Computed values

Zr2Se(010) slab (space group Pnnm)
functional: r2SCAN
surface energy: 1.39 J/m2

ZnCaLi(31-1) slab (space group C2/m)
functional: r2SCAN
surface energy: 0.62 J/m2

Mg6SiO8(311) slab (space group Fm-3m)
functional: r2SCAN
remark: may be polar
surface energy: 2.23 J/m2

chalcopyrite GaInP2(101) slab
functional: r2SCAN
surface energy: 1.03 J/m2